DFT results

Q: What does r2SCAN give for Ag2BiSbSe4 (I-4m2)?
A: The plasma energy ħω_p is 1.21 eV, the rms band velocity at the Fermi level is 4.57 ×10⁵ m/s, the figure of merit ρ_0λ is 168 ×10⁻¹⁶ Ω m², the smallest principal plasma frequency is 0.55 eV, the maximum plasma frequency is 1.43 eV and the resistivity scaling figure of merit ρλ for the best axis is 124 ×10⁻¹⁶ Ω m².

Task: estimate the r2SCAN result for Sc2MgHf2 intermetallic (P-3m1).
Answer: magnetic moment 0.00 μB/atom

Q: What does r2SCAN give for Nd3Pd6Sb5 (Pmmn)?
A: The Sb 5p PDOS per atom integrated over occupied states is 3.5 and the Sb 5p-band center vs. E_F (occupied states) is -3.44 eV.

Task: estimate the r2SCAN result for Rh4Zn3Al intermetallic (P4/mmm).
Answer: Rh 4d PDOS per atom integrated over occupied states 8.7, Rh 4d-band center vs. E_F (occupied states) -2.18 eV, Zn 3d PDOS per atom integrated over occupied states 10, Zn 3d-band center vs. E_F (occupied states) -6.76 eV, Al 3p PDOS per atom integrated over occupied states 2.1 and Al 3p-band center vs. E_F (occupied states) -3.98 eV

Task: estimate the r2SCAN result for CaEu2TaO6 (calcium europium tantalum oxide) (P21/c).
Answer: O 2p PDOS per atom integrated over occupied states 5.0 and O 2p-band center vs. E_F (occupied states) -3.97 eV

Task: estimate the r2SCAN result for HfRh5Si (hafnium rhodium silicide) (P4/mmm).
Answer: V/N 14.8 Å³ per atom

Task: estimate the r2SCAN+U result for Sr4Ca4Co5Fe3O24 (P1).
Answer: E_f -2.01 eV per atom

Task: estimate the r2SCAN+U+rVV10 result for CoF3 (cobalt fluoride) (C2/m).
Answer: magnetic moment 0.00 μB/atom

Task: estimate the r2SCAN+rVV10 shifted to the HSE06 gap result for C36H12F4N4 (P-1).
Answer: n_∞ 2.53, ion-clamped dielectric constant 6.43, RI at 589 nm 1.24, long-wavelength birefringence 0.820, birefringence value (Δn) at λ = 589 nm 2.564 and direct optical absorption onset E_onset at 1 μm⁻¹ 0.79 eV

Task: estimate the r2SCAN result for Ce2AcUS8 (cerium actinium uranium sulfide) (Pmmm).
Answer: convex hull distance ΔE_hull 76 meV/atom, cohesive energy E_c 5.36 eV per atom, crystallographic density D_x 5.69 g cm⁻³ and SOC-corrected formation energy -1.982 eV per atom

Task: estimate the r2SCAN result for V6MnGa intermetallic (Pm-3).
Answer: Ga 4p PDOS per atom integrated over occupied states 2.7 and Ga 4p-band center vs. E_F (occupied states) -3.07 eV

Q: What does r2SCAN+U give for AlVO3 (P-1)?
A: The V/N is 9.3 Å³ per atom.

Task: estimate the r2SCAN result for ordered Cs0.5Na0.5H (P4/nmm).
Answer: hole effective mass in the ab plane 1.0 m₀

Q: What does r2SCAN give for MnTeSe (F-43m)?
A: The Se 4p PDOS per atom integrated over occupied states is 4.6 and the Se 4p-band center vs. E_F (occupied states) is -3.18 eV.

Q: What does r2SCAN+rVV10 shifted to the HSE06 gap give for Cs2SnSe3 (cesium tin selenide) (C2/m)?
A: The refractive index at 589 nm for light polarized along b is 2.13, the principal refractive index at 589 nm (axis close to the bc-plane normal) is 2.26 and the index of refraction at 589 nm for light polarized 7° from the c-axis is 2.28.

Q: What does r2SCAN+rVV10 give for ZnNiTe (R3m)?
A: The color coordinate L* is 72, the a* is 0.00, the CIELAB b* is 16 and the C* is 16.

Q: What does r2SCAN give for VNi2Cu intermetallic (P4/mmm)?
A: The μ_0M_s is 0.049 T and the spin polarization at the Fermi level is -18 %.

Q: What does r2SCAN give for NiPd3Pt4 (C2/m)?
A: The Ni 3d PDOS per atom integrated over occupied states is 8.7, the Ni 3d-band center vs. E_F (occupied states) is -2.08 eV, the Pd 4d PDOS per atom integrated over occupied states is 9.2, the Pd 4d-band center vs. E_F (occupied states) is -2.90 eV, the Pt 5d PDOS per atom integrated over occupied states is 9.0 and the Pt 5d-band center vs. E_F (occupied states) is -3.25 eV.

Task: estimate the r2SCAN+rVV10 result for LaI2 (lanthanum iodide) (I4/mmm).
Answer: bulk modulus B_0 26 GPa

Q: What does r2SCAN give for Y6CAs2 (P21/c)?
A: The bulk modulus B_0 is 64 GPa.

Q: What does r2SCAN+rVV10 give for C10H12ClN3O (P-1)?
A: The theoretical energy gap is 3.25 eV.

Task: estimate the r2SCAN result for CoNi7Cu4 intermetallic (P-3m1).
Answer: bulk modulus B_0 197 GPa

Task: estimate the r2SCAN+U result for AcCo4O8 (actinium cobalt oxide) (C2/m).
Answer: O 2p PDOS per atom integrated over occupied states 4.9 and DOS-weighted average of E − E_VBM over occupied O 2p states -3.35 eV

Task: estimate the r2SCAN+rVV10 result for Sr3Y3MgS8 (strontium yttrium magnesium sulfide) (R-3m).
Answer: resistivity × MFP, worst axis 42.8 ×10⁻¹⁶ Ω m²